According to r2SCAN meta-GGA, hexagonal wurtzite Al0.75Sc0.25N with 4.17% anion-site P doping (0 GPa, Al36Sc12P2N46 quasirandom supercell, single configuration) has a vL along c at constant D of 9.48 km s⁻¹.
At the r²SCAN+rVV10 level, wurtzite Al0.75Sc0.25N with O on 6.25% of the anion sites and compensating vacancies on 2.08% of the cation sites ((0001) film at -2% biaxial strain, one quasi-random Al35Sc12N45O3 cell) (remark: not checked against measurements) shows a vL along c at constant D of 9.78 km s⁻¹.
At the r2SCAN meta-GGA level, wurtzite AlN with 4.17% Ga and 4.17% La on the cation sublattice (0 GPa, Al44Ga2La2N48 quasirandom supercell, single configuration) shows a vL along c at constant D of 10.27 km s⁻¹.
According to HSE06 hybrid DFT, wurtzite Al0.67Sc0.33N doped with Hf (18.8% of cation sites), charge-compensated by cation vacancies (6.25% of cation sites) (0 GPa, Al20Sc16Hf9N48 quasirandom supercell, single configuration) has a vL along c at constant D of 6.64 km s⁻¹.
At the r2SCAN meta-GGA level, In-substituted wurtzite GaN (33.3% cation-site substitution) ((0001) film, εxx = εyy = -3%, single SQS cell (Ga32In16N48)) (remark: not checked against measurements) shows a vL along c at constant D of 7.57 km s⁻¹.
According to HSE06 hybrid DFT, hexagonal wurtzite GaN with 2.08% anion-site As doping (relaxed lattice, Ga48N47As simulation cell) (remark: not checked against measurements) has a vL along c at constant D of 8.06 km s⁻¹.
According to DFT (PBEsol), wurtzite AlN with Mg on 12.5% of the cation sites and Zr on 12.5% of the cation sites, with the dopants filling whole columns along c (stress-free, Al36Mg6Zr6N48 cell) has a vL along c at constant D of 9.16 km s⁻¹.
According to DFT (PBEsol), wurtzite AlN with 16.7% Zn and 16.7% Hf on the cation sublattice ((0001) film, εxx = εyy = -3%, single SQS cell (Al32Zn8Hf8N48)) (remark: not checked against measurements) has a vL along c at constant D of 7.78 km s⁻¹.
According to r2SCAN meta-GGA, wurtzite GaN with 8.33% Mg and 8.33% Zr on the cation sublattice ((0001) film, εxx = εyy = -2%, single SQS cell (Ga40Mg4Zr4N48)) (remark: not checked against measurements) has a vL along c at constant D of 7.86 km s⁻¹.
At the r2SCAN meta-GGA level, wurtzite Zn0.67Mg0.33O with Zr on 4.17% of the cation sites and compensating vacancies on 4.17% of the cation sites (stress-free, one quasi-random Zn28Mg16Zr2O48 cell) (remark: not checked against measurements) shows a vL along c at constant D of 5.77 km s⁻¹.
According to r²SCAN+rVV10, Y-substituted wurtzite GaN (8.33% cation-site substitution) ((0001) film, εxx = εyy = -1%, single SQS cell (Ga44Y4N48)) (remark: not checked against measurements) has a vL along c at constant D of 7.68 km s⁻¹.
According to HSE06 hybrid DFT, Ca-substituted wurtzite Zn0.67Mg0.33O (8.33% cation-site substitution) (0 GPa, Zn28Mg16Ca4O48 quasirandom supercell, single configuration) (remark: not checked against measurements) has a vL along c at constant D of 6.66 km s⁻¹.
According to HSE06 hybrid DFT, wurtzite Al0.67Sc0.33N doped with Ge (12.5% of cation sites), charge-compensated by cation vacancies (4.17% of cation sites) (0 GPa, Al24Sc16Ge6N48 quasirandom supercell, single configuration) has a vL along c at constant D of 8.30 km s⁻¹.
According to DFT (PBEsol), Sc-substituted wurtzite AlN (16.7% cation-site substitution) ((0001) film, εxx = εyy = -3%, single SQS cell (Al40Sc8N48)) (remark: not checked against measurements) has a vL along c at constant D of 10.27 km s⁻¹.
According to r²SCAN+rVV10, wurtzite AlN with In on 16.7% of the cation sites, with the dopants filling whole columns along c (stress-free, Al40In8N48 cell) has a vL along c at constant D of 9.60 km s⁻¹.
At the DFT (PBEsol) level, wurtzite GaN with 12.5% Zn and 12.5% Zr on the cation sublattice (0 GPa, Ga36Zn6Zr6N48 quasirandom supercell, single configuration) (remark: not checked against measurements) shows a vL along c at constant D of 6.92 km s⁻¹.
According to r2SCAN meta-GGA, wurtzite AlN with Ca on 8.33% of the cation sites and Zr on 8.33% of the cation sites ((0001) film at +2% biaxial strain, one quasi-random Al40Ca4Zr4N48 cell) (remark: not checked against measurements) has a vL along c at constant D of 9.20 km s⁻¹.
According to DFT (PBEsol), B-substituted wurtzite Al0.75Sc0.25N (8.33% cation-site substitution) ((0001) film, εxx = εyy = +3%, single SQS cell (Al32Sc12B4N48)) (remark: not checked against measurements) has a vL along c at constant D of 8.52 km s⁻¹.
At the HSE06 hybrid DFT level, wurtzite GaN with Sc on 4.17% of the cation sites (stress-free, one quasi-random Ga46Sc2N48 cell) (remark: not checked against measurements) shows a vL along c at constant D of 8.03 km s⁻¹.
According to HSE06 hybrid DFT, Y-substituted wurtzite GaN (8.33% cation-site substitution) (0 GPa, Ga44Y4N48 quasirandom supercell, single configuration) (remark: not checked against measurements) has a vL along c at constant D of 7.58 km s⁻¹.
According to r2SCAN meta-GGA, wurtzite Al0.75Sc0.25N with Be on 6.25% of the cation sites and compensating vacancies on 2.08% of the N sites (0 GPa, Al33Sc12Be3N47 quasirandom supercell, single configuration) has a vL along c at constant D of 9.33 km s⁻¹.
According to r²SCAN+rVV10, La-substituted wurtzite Al0.75Sc0.25N (16.7% cation-site substitution) ((0001) film, εxx = εyy = +3%, single SQS cell (Al28Sc12La8N48)) (remark: not checked against measurements) has a vL along c at constant D of 7.34 km s⁻¹.
At the DFT-LDA level, wurtzite AlN with B on 25% of the cation sites, with the dopants filling adjacent basal planes in turn (stress-free, Al36B12N48 cell) shows a vL along c at constant D of 11.65 km s⁻¹.
At the r²SCAN+rVV10 level, wurtzite GaN with Mg on 25% of the cation sites and Ti on 25% of the cation sites (stress-free, one quasi-random Ga24Mg12Ti12N48 cell) (remark: not checked against measurements) shows a vL along c at constant D of 7.50 km s⁻¹.
At the HSE06 hybrid DFT level, B-substituted wurtzite GaN (4.17% cation-site substitution) (0 GPa, Ga46B2N48 quasirandom supercell, single configuration) (remark: not checked against measurements) shows a vL along c at constant D of 8.29 km s⁻¹.
At the r²SCAN+rVV10 level, Y-substituted wurtzite AlN (8.33% cation-site substitution) ((0001) film, εxx = εyy = -1%, single SQS cell (Al44Y4N48)) (remark: not checked against measurements) shows a vL along c at constant D of 10.29 km s⁻¹.
At the r2SCAN meta-GGA level, wurtzite AlN with 8.33% Zn and 8.33% Ge on the cation sublattice (0 GPa, Al40Zn4Ge4N48 quasirandom supercell, single configuration) shows a vL along c at constant D of 10.26 km s⁻¹.
According to r²SCAN+rVV10, wurtzite GaN with Zn on 6.25% of the cation sites and Mo on 2.08% of the cation sites (stress-free, one quasi-random Ga44Zn3MoN48 cell) (remark: not checked against measurements) has a vL along c at constant D of 7.88 km s⁻¹.
At the r2SCAN meta-GGA level, In-substituted wurtzite GaN (8.33% cation-site substitution) ((0001) film, εxx = εyy = -1%, single SQS cell (Ga44In4N48)) (remark: not checked against measurements) shows a vL along c at constant D of 7.99 km s⁻¹.
According to HSE06 hybrid DFT, w-GaN with 33.3% Sc on the cation sublattice, ordered as complete columns parallel to c (relaxed lattice, Ga32Sc16N48 simulation cell) (remark: not checked against measurements) has a vL along c at constant D of 7.37 km s⁻¹.
At the r2SCAN meta-GGA level, wurtzite Al0.67Sc0.33N with Be on 6.25% of the cation sites and compensating vacancies on 2.08% of the N sites (0 GPa, Al29Sc16Be3N47 quasirandom supercell, single configuration) shows a vL along c at constant D of 8.79 km s⁻¹.
At the DFT-LDA level, Y-substituted wurtzite AlN (33.3% cation-site substitution) ((0001) film, εxx = εyy = +1%, single SQS cell (Al32Y16N48)) (remark: not checked against measurements) shows a vL along c at constant D of 7.84 km s⁻¹.